Simulation summary

The initial uptake of HfCl4 after the inhibitor butyl(dimethylamino)dimethylsilane (100 Pa; a layer with a one-molecule gap in each cell wherever it stays) on bare Cu(111) versus amorphous SiO2 with 4.1 OH per nm² (precursor at 10 Pa) was studied in transition-state theory on rev-vdW-DF2//r²SCAN+rVV10 (no better than guessing on published processes) (remark: this method missed its lab check on sticking probabilities; first steps on ideal surfaces, not a film's selectivity; one patch of a glass that a learned potential made; the limits are for a further step that takes 1 s or no time; the slab has a lower form; this approach missed its lab check on selectivity; uptake on Cu(111) is rough; uptake on SiO2 may be too high), where its lower limit of log10 of the uptake rate on Cu(111) over that on SiO2 (150 °C) equals -7.2, its lower limit of log10 of the uptake rate on Cu(111) over that on SiO2 (250 °C) equals -8.0, its lower limit of log10 of the uptake rate on Cu(111) over that on SiO2 (350 °C) equals -8.5, its upper limit of log10 of the uptake rate on Cu(111) over that on SiO2 (150 °C) equals 1.6, its upper limit of log10 of the uptake rate on Cu(111) over that on SiO2 (250 °C) equals 2.2 and its upper limit of log10 of the uptake rate on Cu(111) over that on SiO2 (350 °C) equals 2.5.